Calculated properties

Sc2MgTiN (P4/mmm, #123)
functional: r2SCAN meta-GGA
EFG V_zz (Sc): -5.27 ×10²¹ V/m²
EFG asymmetry parameter η at the Sc site: 0.32
size of the Sc NMR quadrupolar coupling C_Q: 28.0 MHz
highest nuclear quadrupole resonance frequency of scandium: 5.94 MHz
EFG V_zz (Mg): -0.15 ×10²¹ V/m²
EFG asymmetry parameter η at the Mg site: 0.00

Ti2(PO4)2(SO4) (Cc)
functional: r2SCAN meta-GGA
EFG V_zz (S): -1.34 ×10²¹ V/m²
EFG asymmetry parameter η at the S site: 0.55
size of the S NMR quadrupolar coupling C_Q: 2.24 MHz
highest nuclear quadrupole resonance frequency of sulfur: 1.18 MHz

apatite-type Sr5V3O12Br
functional: r2SCAN meta-GGA
EFG V_zz (V): -3.00 ×10²¹ V/m²
EFG asymmetry parameter η at the V site: 0.22
size of the V NMR quadrupolar coupling C_Q: 3.77 MHz
highest nuclear quadrupole resonance frequency of vanadium: 0.804 MHz
EFG V_zz (Br): 2.58 ×10²¹ V/m²
EFG asymmetry parameter η at the Br site: 0.00

K2S2 (P63/mmc, #194)
functional: r2SCAN+rVV10
EFG V_zz (S): 28.4 ×10²¹ V/m²
EFG asymmetry parameter η at the S site: 0.00
size of the S NMR quadrupolar coupling C_Q: 47.7 MHz
highest nuclear quadrupole resonance frequency of sulfur: 23.9 MHz

Er2ZrS5 (Pnma, #62)
functional: r2SCAN meta-GGA
EFG V_zz (Zr): 4.27 ×10²¹ V/m²
EFG asymmetry parameter η at the Zr site: 0.84
size of the Zr NMR quadrupolar coupling C_Q: 18.2 MHz
highest nuclear quadrupole resonance frequency of zirconium: 4.93 MHz

LaYNi2Si4 (Amm2, #38)
functional: r2SCAN meta-GGA
EFG V_zz (La): 5.70 ×10²¹ V/m²
EFG asymmetry parameter η at the La site: 0.59
size of the La NMR quadrupolar coupling C_Q: 28.4 MHz
highest nuclear quadrupole resonance frequency of lanthanum: 5.85 MHz
EFG V_zz (Y): 2.21 ×10²¹ V/m²
EFG asymmetry parameter η at the Y site: 0.60

Cs2SnAs (Pbcm, #57)
functional: r2SCAN+rVV10
EFG V_zz (Sn): 11.6 ×10²¹ V/m²
EFG asymmetry parameter η at the Sn site: 0.45
EFG V_zz (As): -19.6 ×10²¹ V/m²
EFG asymmetry parameter η at the As site: 0.12
size of the As NMR quadrupolar coupling C_Q: 147 MHz
highest nuclear quadrupole resonance frequency of arsenic: 73.8 MHz

K3NpO2F5 (I41/amd, #141)
functional: r2SCAN+U
EFG V_zz (O): 3.31 ×10²¹ V/m²
EFG asymmetry parameter η at the O site: 0.18
size of the O NMR quadrupolar coupling C_Q: 2.05 MHz
highest nuclear quadrupole resonance frequency of oxygen: 0.612 MHz